DFT results

Calculations on the reaction O-H* + Ru(cymene)(chd) → O-Ru(chd)(cymene·H)* (Ru(cymene)(chd) = (1,3-cyclohexadiene)(p-cymene)ruthenium) at a full inhibitor layer of (dimethylamino)trimethylsilane (bound by SiMe3(NMe2) + H* → SiC3H9* + C2H7N; 2.8 per nm²), less one molecule per cell, on amorphous SiO$_{2}$ with 4.1 OH per 100 Å² of surface (1.45 nm² periodic slab model) with optB88-vdW//r²SCAN+rVV10 (remark: not checked against measurements; one patch of a glass that a learned potential made; the slab has a lower form) yield a transition-state energy (relative to the separated reactants) of 1.12 eV, an activation barrier (from the adsorbed state) of 2.32 eV, a shift of the transition-state energy by the inhibitor (inhibited less uninhibited surface, each at its best site) of 1.19 eV and a reaction energy (from the separated reactants to the adsorbed products) of 0.02 eV.